We ran rigid-ion Morse (force field) on t-ZrO2 (-2.4% isotropic strain within the (001) plane) (remark: doubtful) and found that its total energy per atom referenced to zero strain is 31.31 meV atom⁻¹ and its average in-plane stress (tensile positive) is -19.77 GPa.
We ran SevenNet-l3i5 (machine-learned potential) on Os2Bi2O7 (Fd-3m) (+1.5% isotropic strain within the (001) plane) and found that its total energy per atom referenced to zero strain is 4.134 meV atom⁻¹ and its average in-plane stress (tensile positive) is 3.406 GPa.
We ran DFT-r2SCAN on SnPbAu4P4 (Amm2) (-2.25% isotropic strain within the (001) plane) and found that its total energy per atom referenced to zero strain is 12.97 meV atom⁻¹ and its average in-plane stress (tensile positive) is -4.632 GPa.
When NbKO3 (Pm-3m) (-1.2% [111] uniaxial strain) is calculated with DFT-PBE, the total energy per atom referenced to zero strain is 1.479 meV atom⁻¹ and the uniaxial stress (tension positive) is -2.909 GPa.
We ran PET-OMat-S (machine-learned potential) on NiCoRuSi6 (P3m1) (+1.5% isotropic strain within the (10-10) plane) and found that its total energy per atom referenced to zero strain is 3.191 meV atom⁻¹ and its average in-plane stress (tensile positive) is 2.475 GPa.
We ran PET-OMat-S (machine-learned potential) on ZrHfO4 (P21/m) (+1.2% isotropic strain within the (010) plane) and found that its total energy per atom referenced to zero strain is 2.537 meV atom⁻¹ and its average in-plane stress (tensile positive) is 2.870 GPa.
When PdBa2O3 (Immm) (+3% isotropic strain within the (001) plane) is calculated with DFT-r2SCAN (remark: doubtful), the total energy per atom referenced to zero strain is 17.02 meV atom⁻¹.
We ran MACE-MPA-0 (machine-learned potential) on Bi3SbSe3Te3 (Cm) (+2% isotropic strain within the (001) plane) and found that its total energy per atom referenced to zero strain is 2.424 meV atom⁻¹ and its average in-plane stress (tensile positive) is 0.502 GPa.